Task: estimate the AMSET in r²SCAN with spin-orbit coupling result for 1T-hafnium diselenide (temperature: 300, carriers: electrons, doping: 19).
Answer: μe (AMSET, 300 K) 29 cm2/V·s, AMSET thermopower at n = 10¹⁹ cm⁻³ and T = 300 K -357 uV/K and AMSET power factor at room temperature and optimal electron doping 41.0 μW/(cm K²)
Experiment gives HfSe2 (P-3m1) an electron mobility of 1.589 cm²/(V s) (single crystal, Hall mobility, n-type, iodine-transported crystal, Hall effect).